Simulation summary

trigonal ordered AlAs0.5P0.5 [P3m1, trigonal], 3 + 3 superlattice / GFN1-xTB (tight binding) / Debye temperature from elastic constants: 387.6 K
HfSe2, sheet, two layers, parallel, Se over a deeper Se / PBE0@PBE / E_vac − E_CBM: 4.40 eV
Heusler Co2MnTi / PW91 (remark: doubtful: it includes the strain energy of another functional's geometry) / formation enthalpy: -0.29 eV/atom
BiSbSe3, sheet, two layers, turned 180°, Se over Se / PBE+D4 / interlayer binding energy of the bilayer: 0.197 J m⁻²
MoSSe, atomically thin sheet, two layers, turned 180°, S over a hollow / HSE06 / theoretical minimum direct band gap: 1.621 eV
orthorhombic Ta2Nb2CN2 [Pmm2, orthorhombic], 2 + 2 superlattice / PET-OMat-S (machine-learned potential) / formation enthalpy: -0.84 eV/atom
ordered In0.5Ga0.5Se, atomically thin sheet, two layers, turned 180°, Se over Se / PET-MAD-S 1.6+D3(BJ) (machine-learned potential) / interlayer binding energy of the bilayer: 0.170 J m⁻²
Ta4NbVN6 [P-6], 2 + 2 superlattice / PBEsol / average volume per atom: 10.9 Å³ per atom